{"formula": "fluorine impurity at the Σ5 (210)[001] symmetric tilt boundary in fcc iridium", "case": "solute concentration per unit boundary area: 1.21 nm⁻²", "xc": "GGA-PBEsol", "remark": "the same calculation in r2SCAN missed its lab check", "energy change on moving the solute from its most stable bulk Ir site to the most stable segregation site (negative if bound) [eV]": -1.43}